DFT results

formula & space group & functional & Drude plasma frequency [eV] \\
\hline
RbYI$_3$ & P6$_3$22 & r²SCAN+rVV10, from the optical spectrum & 1.86 \\